Calculated properties

## KAu₂SbSe₄ in I4̄2m, on the lattice of KAg2SbSe4
PET-OMat-S (machine-learned potential) results
lowest ω_opt(Γ) (< 0 if imaginary): -40.62 cm^-1

## Mg-Cd-Sc-Zn compound Mg₂CdSc₆Zn₃ in Cmmm
DFT (PBEsol) results
lowest ω_opt(Γ) (< 0 if imaginary): 67.98 cm^-1